Simulation summary

Compound; Symmetry; System; Method; Remark; Result; experiment
ordered AlSe0.75S0.25; #156; -1.5% (0001) biaxial strain; PBE0@PBE; -; calculated electronic band gap 2.71 eV; -
ordered Sc0.5Al0.5N; #227; -; GGA-PBEsol; -; energy relative to the P4/mmm ordering -98.21 meV per atom; -
Ag1 In2 Ni3; #187; -; MACE-MPA-0 (machine-learned potential); -; cell volume per atom 17.2 A^3/atom; -
Ge2 Nb1 O8 Sc1; #82; -; GGA-PBE; doubtful; CBM effective mass 1.99 m0; -
Se2 Ta1; -; 2D form, uniaxial strain εxx = +1.5%, x ∥ shortest lattice vector; DFT-LDA; -; "DOS near EF (about ±0.2 eV) 0.790 states/eV per atom; E_strain 2.100 meV per atom; uniaxial stress as force per unit width (positive for tension) 1.320 N/m"; -
Cd1 O6 Sn4 Zn1; #8; -; GGA-PBE; -; "cell parameter a 9.934 angstrom; b 5.517 angstrom; unit cell dimension c 8.630 angstrom; ρ 5.712 g cm⁻³; average distance from each atom to its closest neighbor 2.165 angstrom; angle β between the conventional lattice vectors a and c 113.0 °"; -
VPt2Se4Te2; P-3m1; at 4 GPa; vdW-DF-cx; -; calculated electronic band gap 0.00 eV; -
Al3 La1 O6; #146; -; MACE-MPA-0 (machine-learned potential); -; lowest optical phonon frequency at Γ (imaginary shown as negative) 130.5 1/cm; -
O6 Sn1 Ti2; #5; -1% (001) biaxial strain; r2SCAN meta-GGA; -; "E_strain 0.689 meV per atom; avg. in-plane stress (+ = tension) -0.251 GPa"; -
Al3 Cu1 Ni1 Ru1; #63; -; GGA-PBEsol; -; E_form -0.35 eV per atom; -
ordered Sc0.75In0.25N; #215; +0.5% (111) biaxial strain; PET-OMat-S+D3(BJ) (machine-learned potential); -; cell volume per atom 14.7 A^3/atom; -
IrNiSi4; R-3m; -; optB86b-vdW; -; calculated electronic band gap 0.00 eV; -
Hf1 O6 Pb2 Sn1; #25; -; r2SCAN meta-GGA; doubtful: it includes the strain energy of another functional's geometry; E_form -2.27 eV per atom; -
NiAg; R-3m; -; r2SCAN meta-GGA; -; "mean magnitude of the group velocity on the Fermi surface 3.956 10⁵ m/s; max. atomic spin moment ms 0.592 μ_B"; -
hexagonal FeTe; #194; under uniaxial strain of +1% in the [0001] direction; GGA-PBEsol; -; "DOS near EF (about ±0.2 eV) 0.855 states/eV per atom; mean magnitude of the group velocity on the Fermi surface 3.432 10⁵ m/s; spin polarisation near the Fermi level -9.91 %; max. atomic spin moment ms 1.496 μ_B; E_strain 0.985 meV per atom; uniaxial stress (tension positive) 1.757 GPa"; unstrained FeTe (P4/nmm): ordered moment = 2.3 μB (for Fe, approximate)
ordered In0.5Ga0.5Sb; #156; P = 4.5 GPa; PET-OMAD-S (machine-learned potential); -; lowest optical phonon frequency at Γ (imaginary shown as negative) 21.34 1/cm; -
C1 Cl5 Y3; #189; -; SevenNet-l3i5 (machine-learned potential); without LO-TO splitting; top zone-centre optical mode 315 1/cm; -
Al1 C2 Pb1 Y6; #123; -; WC; -; DOS at EF 0.315 states/eV per atom; -
C1 Ge2 Sn1; #160; -; GGA-PBEsol; -; E_form 0.48 eV per atom; -
Ga6P2As3Sb; Cm; +4.5% shear strain between [100] and [010]; SevenNet-l3i5 (machine-learned potential); -; "E_strain 3.915 meV per atom; shearing stress 1.191 GPa"; -
MgZnSn2O6; R3; -; HSE06 hybrid DFT; -; calculated electronic band gap 3.89 eV; -
ordered Sn0.25Si0.75; #31; -; GFN1-xTB (tight binding); -; cell volume per atom 24.2 A^3/atom; -
Pt; -; -; RPBE; -; "DOS near EF (about ±0.2 eV) 1.931 states/eV per atom; mean magnitude of the group velocity on the Fermi surface 3.935 10⁵ m/s; Hill-averaged shear modulus GH 50.71 GPa; Young's modulus (Voigt–Reuss–Hill average) 141.8 GPa; C11 286.4 GPa; C12 204.3 GPa"; shear modulus = 61 GPa (fcc, commercial purity), Young's modulus = 168 GPa (293 K), C11 = 346.7 GPa (cubic, single crystal), C12 = 251 GPa (fcc)
quartz-type BeF2; #152; -; GGA-PBE; -; calculated lowest direct band-gap energy E_dir 8.381 eV; -